With DFT (r2SCAN), we obtain for a (110)-oriented surface of YScRuAg (P4mm) (9.3 Å film) (remark: doubtful) a N(E) within ~0.2 eV of E<sub>F</sub> of 0.688 states/eV per atom. Calculations on the point defect Au<sub>Se</sub> (site 2 of 2) in ε-GaSe (1 in 16) with TASK (remark: doubtful) yield a net spin magnetisation per cell of 1 μB. With DFT-PBEsol, we obtain for a (100) slab of Y<sub>2</sub>HfGa<sub>2</sub> (about 14 Å thick (on the ordered crystal's own axes)) a N(E) within ~0.2 eV of E<sub>F</sub> of 1.104 states/eV per atom. With DFT-PBEsol, we obtain for the point defect Sb<sub>Si</sub> in GSO (Gd<sub>2</sub>SiO<sub>5</sub>) (1 in 4) a lattice parameter a of 9.335 Å, a cell length b of 6.951 Å, a lattice parameter c of 6.757 Å, an average of the 4 shortest interatomic distances from the doping site of 1.978 Å and a change in cell volume per atom of 4.064 %. With hybrid DFT (HSE06), we obtain for the point defect Al<sub>Co</sub> in Co<sub>2</sub>ZrSi<sub>2</sub> (I4/mmm) (1 in 10) a N(E) within ~0.4 eV of E<sub>F</sub> of 0.328 states/eV per atom. Calculations on Pt<sub>2</sub>Cu (Pnma) with v2-sregTM yield a N(E) within ~0.4 eV of E<sub>F</sub> of 0.864 states/eV per atom. Calculations on a (100)-oriented surface of NbMoO<sub>4</sub> (I-4m2) (6.0 Å film) with rMS-RPBEl yield a workfunction of 3.75 eV. With DFT (r2SCAN), we obtain for MnAlSi (Pnma) (remark: doubtful) an electron effective mass m* of 1.04 m0. Calculations on ReSeTe (F-43m) with hybrid DFT (HSE06) yield a calculated band gap of 0.60 eV. With DFT (r2SCAN), we obtain for a (100)-oriented surface of Cr<sub>3</sub>Rh<sub>4</sub> (C2/m) (8.2 Å film) (remark: doubtful) a workfunction of 4.21 eV. With hybrid DFT (HSE06), we obtain for La2CoAlO6 (R-3) a lattice parameter a of 5.363 Å, a lattice parameter c of 13.03 Å, a calculated density of 7.059 g/cm^3, an avg. NN distance r<sub>NN</sub> of 2.012 Å and a shortest interatomic distance d<sub>min</sub> of 1.896 Å. With DFT (r2SCAN), we obtain for the point defect Lu<sub>Ba</sub> (site 1 of 2) in Ba<sub>3</sub>TiSn<sub>2</sub>O<sub>9</sub> (P-3m1) (1 in 6) a lattice parameter a of 5.789 Å, a lattice parameter c of 7.076 Å, an average of the 12 shortest interatomic distances from the doping site of 2.783 Å and a change in cell volume per atom of 0.018 %. With hybrid DFT (HSE06), we obtain for B<sub>5</sub>N<sub>2</sub>P<sub>2</sub>As (I-4m2) a calculated maximum gap around the Fermi energy of 1.062 eV and a calculated E<sub>LUMO</sub> − E<sub>HOMO</sub> of 1.062 eV. With DFT (r2SCAN), we obtain for VIr<sub>3</sub> (Pm-3m) a N(E) within ~0.4 eV of E<sub>F</sub> of 0.584 states/eV per atom. Calculations on a (100)-oriented surface of Ti<sub>3</sub>MoIr<sub>2</sub> (Cmmm) (8.7 Å film) with SG4 yield a calculated band gap of 0.00 eV. With DFT (r2SCAN), we obtain for a (10-10)-oriented surface of Nb<sub>2</sub>PtAl<sub>3</sub> (P6<sub>3</sub>/mmc) (13.5 Å film) an avg. NN distance r<sub>NN</sub> of 2.614 Å, a z<sub>max</sub> − z<sub>min</sub> of the slab's atomic positions of 12.25 Å and a shortest interatomic distance d<sub>min</sub> of 2.426 Å. With rMS-RPBEl, we obtain for Ti5Al3 (Fmmm) a N(E) within ~0.4 eV of E<sub>F</sub> of 1.068 states/eV per atom. Calculations on Bi<sub>2</sub>Te<sub>2</sub>O<sub>7</sub> (C2/m) with hybrid DFT (HSE06) yield a lattice parameter a of 8.078 Å, a cell length b of 8.014 Å, a lattice parameter c of 5.992 Å, a calculated density of 6.800 g/cm^3, an avg. NN distance r<sub>NN</sub> of 2.001 Å and an interaxial angle β in the conventional cell of 98.66 degrees. Calculations on CaSn<sub>2</sub>Se<sub>3</sub> (C2/m) with r²SCAN+rVV10 yield a harmonic mean of the directional hole effective masses of 0.133 m0. Calculations on a (100)-oriented surface of WMo<sub>3</sub>C<sub>4</sub> (Pmn2<sub>1</sub>) (7.2 Å film) with hybrid DFT (HSE06) yield a workfunction of 4.30 eV. Calculations on a (001)-oriented surface of TiCoP (Pnma) (10.2 Å film) with DFT (r2SCAN) yield an avg. NN distance r<sub>NN</sub> of 2.312 Å, a z<sub>max</sub> − z<sub>min</sub> of the slab's atomic positions of 9.002 Å and a shortest interatomic distance d<sub>min</sub> of 2.165 Å. Calculations on Ge7SSe2Te4 (Cm) with DFT (r2SCAN) yield a lattice parameter a of 7.705 Å, a cell length b of 4.063 Å and a lattice parameter c of 23.46 Å. Calculations on the point defect V<sub>N</sub><sup>0</sup> in Cr<sub>2</sub>RhN (P-6m2) (36-atom cell, from the pure elements) with SOGGA (remark: doubtful: it includes the strain energy of another functional's geometry) yield a defect formation enthalpy ΔH<sub>f</sub> of 3.23 eV. Calculations on the point defect Hg<sub>Al</sub> (site 2 of 3) in Al<sub>3</sub>B<sub>5</sub>P<sub>5</sub>As<sub>3</sub> (P3m1) (1 in 9) with hybrid DFT (HSE06) yield a substitutional energy of 2.16 eV.